hafnium monosilicide (110) on an aluminum nitride (101̄0) substrate, lattice match 2 | r²SCAN+rVV10 | shortest distance across the interface 1.89 Å | potential step due to the interface dipole -0.127 eV
LaCuO3 (Pbcm) | r²SCAN+U | density 5.98 g/cm^3 | E_hull (compound itself excluded from the hull) 25 meV atom⁻¹
tetragonal Pd₈Ge (I4/mmm) | r²SCAN+rVV10 | interfacial adhesion work W_adh with α-alumina (0001) (DFT, r²SCAN+rVV10) 1.51 J m⁻² | interfacial energy with sapphire(0001) (r2SCAN+rVV10) 2.33 J m⁻² | r2SCAN+rVV10 adhesion-to-cohesion ratio on (0001) sapphire 0.44
BaHfN₂(001) on Ba₂ZnN₂(001) | r²SCAN+rVV10 with HSE06 band edges | band offset VBM(BaHfN₂) − VBM(Ba₂ZnN₂) -0.431 eV | band offset CBM(BaHfN₂) − CBM(Ba₂ZnN₂) 0.528 eV
magnesium oxide (100) on dicalcium silicide (100) | r²SCAN+rVV10 with HSE06 band edges | band offset VBM(MgO) − VBM(Ca₂Si) -4.34 eV | band offset CBM(MgO) − CBM(Ca₂Si) 1.68 eV
monoclinic bismuth vanadate (111̄) on silver pertechnetate (101), lattice match 2 | r²SCAN+rVV10 with HSE06 band edges | band offset VBM(BiVO₄) − VBM(AgTcO₄) 0.406 eV | band offset CBM(BiVO₄) − CBM(AgTcO₄) 1.03 eV
cadmium bromide (0001) [4H polytype] on a RbHoSe₂(0001) substrate | r²SCAN+rVV10 | interface separation energy 0.253 J m⁻² | shortest distance across the interface 3.59 Å | potential step due to the interface dipole 2.53 eV
tungsten mononitride (101̄0) on a gallium antimonide (100) substrate | r²SCAN+rVV10 (remark: this method failed a lab check: work of separation) | interface separation energy 0.551 J m⁻²